Simulation summary

Q: What does r2SCAN+rVV10//rev-vdW-DF2 give for the reaction TiCpCl* → Ti(Cp)* + Cl* on Al-terminated γ-TiAl(110) (remark: the same calculation in rev-vdW-DF2 missed its lab check; the energy of spin polarization is rev-vdW-DF2's; the slab's lower magnetic state isn't used)?
A: The activation barrier from the adsorbed reactant is 0.56 eV.

Task: estimate the RPBE//rev-vdW-DF2 result for the reaction chain-C6* → 2 CCC* on Mo(321) (chain-C6: a chain of bare carbon atoms).
Answer: activation barrier from the adsorbed reactant 0.93 eV

Q: What does RPBE//rev-vdW-DF2 give for the reaction CH3C(N)(O)N* → CH3C(N)N* + O* on Cu(111)?
A: The activation barrier from the adsorbed reactant is 0.20 eV.

Q: What does RPBE//rev-vdW-DF2 give for the decomposition of surface-bound CCHCHCHCH(C)O to surface-bound CCHCCHCH(C)O and hydrogen adatom on Ru(10-15)?
A: The activation barrier from the adsorbed reactant is 1.53 eV.

Q: What does RPBE//rev-vdW-DF2 give for Al(C2H5)3Cl* → Al(C2H5)2Cl* + C2H5* on Al/Co-terminated CoAl(110) (remark: close to its periodic image, so may depend on the cell's size; the barrier may be too low, as DFT didn't follow the whole path)?
A: The activation barrier from the adsorbed reactant is 0.07 eV.

Task: estimate the rev-vdW-DF2 result for the decomposition of surface-bound BH2N(CH3)2 to surface-bound BHN(CH3)2 and hydrogen adatom on W(110) (remark: this method missed its lab check).
Answer: activation barrier from the adsorbed reactant 0.44 eV and energy of the transition state relative to the gas-phase reactant -2.30 eV

Q: What does rev-vdW-DF2 give for I atom transfer from adsorbed SiF2I2 to the Si-terminated (112) surface of tetragonal WSi2, leaving SiF2I* (remark: this method missed its lab check)?
A: The activation barrier from the adsorbed reactant is 0.18 eV and the energy of the transition state relative to the gas-phase reactant is -0.37 eV.

Q: What does rev-vdW-DF2 give for the decomposition of chemisorbed or physisorbed AlBrI to surface-bound AlBr and I on Al/Sc-terminated Al3Sc(111) (remark: this method missed its lab check)?
A: The activation barrier from the adsorbed reactant is 0.05 eV.

Q: What does r2SCAN+rVV10//rev-vdW-DF2 give for the reaction Al(C2H5)(Cp)* → Al(C2H5)* + (Cp)* on Al/Ir-terminated IrAl(110) (remark: the same calculation in rev-vdW-DF2 missed its lab check; the barrier may be too low, as DFT didn't follow the whole path)?
A: The activation barrier from the adsorbed reactant is 1.40 eV.

Task: estimate the r2SCAN+rVV10//rev-vdW-DF2 result for the reaction BH2Cl* → BH2* + Cl* on Ni(111) (remark: the same calculation in rev-vdW-DF2 missed its lab check).
Answer: activation barrier from the adsorbed reactant 0.28 eV and energy of the transition state relative to the gas-phase reactant -1.98 eV

Task: estimate the RPBE//rev-vdW-DF2 result for the reaction CH3C(CH2)N* → CH2C(CH2)N* + H* on Si-terminated TaSi2(10-12) (remark: the surface itself rearranges).
Answer: activation barrier from the adsorbed reactant 1.42 eV

Q: What does r2SCAN+rVV10//rev-vdW-DF2 give for H loss from MoO(OH)Br2* to give MoO2Br2* and H* on the Si-terminated (10-11) facet of hexagonal-phase MoSi2 (remark: the same calculation in rev-vdW-DF2 missed its lab check)?
A: The activation barrier from the adsorbed reactant is 0.61 eV.

Task: estimate the optB88-vdW//rev-vdW-DF2 result for *CH2OH → *HCHO + *H on theta-CuAl2(001) (Al-terminated) (remark: the same calculation in rev-vdW-DF2 missed its lab check).
Answer: activation barrier from the adsorbed reactant 0.42 eV

Q: What does r2SCAN+rVV10//rev-vdW-DF2 give for the elementary step TaHCl4* + * → TaCl4* + H* on Al3Ta(110) with Al termination (remark: the same calculation in rev-vdW-DF2 missed its lab check)?
A: The activation barrier from the adsorbed reactant is 0.32 eV.

Task: estimate the RPBE//rev-vdW-DF2 result for the reaction Ta(N(CH3)2)3(NH2)* → Ta(N(CH3)2)3(NH)* + H* on N-terminated ε-TaN(10-11).
Answer: activation barrier from the adsorbed reactant 0.84 eV

Task: estimate the r2SCAN+rVV10//rev-vdW-DF2 result for the reaction CoCp(CO)2* → CoCp(CO)* + CO* on Si-terminated CoSi2(111) (remark: the same calculation in rev-vdW-DF2 missed its lab check).
Answer: activation barrier from the adsorbed reactant 0.96 eV and energy of the transition state relative to the gas-phase reactant -0.66 eV

Q: What does RPBE//rev-vdW-DF2 give for the reaction CH2C(O)CHCCHCH* → CH2C(O)CHCCHC* + H* on Rh(111)?
A: The activation barrier from the adsorbed reactant is 0.58 eV.

Task: estimate the rev-vdW-DF2 result for H loss from adsorbed C2H4 to give CH2CH* and H* on the Al/Ni termination of NiAl(110) after preadsorption of 6.4 Al(CH3)/nm² (cell cross-section 0.94 nm^2) (remark: this method missed its lab check on clean surfaces' barriers; the layer rearranges into a higher form than its reference, and a lower one may exist; only an estimate, as no saddle converged).
Answer: activation barrier from the adsorbed reactant 1.46 eV, reverse activation barrier from the separately adsorbed products 0.75 eV and energy of the transition state relative to the gas-phase reactant 1.32 eV

Q: What does optB88-vdW//rev-vdW-DF2 give for the reaction Al(CH3CH(CH2)CH3)3F* → Al(CH3CH(CH2)CH3)3* + F* on Al-terminated Al3Ti(110) (remark: the same calculation in rev-vdW-DF2 missed its lab check; only an estimate, as no saddle converged)?
A: The activation barrier from the adsorbed reactant is 0.80 eV.

Task: estimate the r2SCAN+rVV10//rev-vdW-DF2 result for the transformation of surface-bound Ti(NH2)Br4 into surface-bound Ti(HBr)(NH)Br3 on the nitrogen/titanium-terminated (100) face of TiN (remark: the same calculation in rev-vdW-DF2 missed its lab check).
Answer: activation barrier from the adsorbed reactant 1.45 eV

Q: What does rev-vdW-DF2 give for the reaction CH2N* → HCN* + H* on Si-terminated ZrSi2(021) (axes c < a < b) (remark: this method missed its lab check)?
A: The activation barrier from the adsorbed reactant is 1.17 eV.

Task: estimate the r2SCAN+rVV10//rev-vdW-DF2 result for the reaction Mo((CH3)3CN)2(N(CH3)2)(NH2)* → Mo((CH3)3CN)2(N(CH3)2)* + NH2* on Mo/N-terminated β-Mo2N(001) (remark: the same calculation in rev-vdW-DF2 missed its lab check; the program warned about an electronic state).
Answer: activation barrier from the adsorbed reactant 1.07 eV

Task: estimate the RPBE//rev-vdW-DF2 result for the reaction Ti(CH3CH(CH3)O)* → Ti(CH3C(CH3)O)* + H* on Si-terminated C54-TiSi2(111) (remark: the barrier may be too low, as DFT didn't follow the whole path; the saddle is mainly another motion than the bond's breaking).
Answer: activation barrier from the adsorbed reactant 1.38 eV

Task: estimate the rev-vdW-DF2 result for the reaction CH2CC* → CHCC* + H* on Al/Rh-terminated RhAl(110) (remark: this method missed its lab check).
Answer: activation barrier from the adsorbed reactant 1.10 eV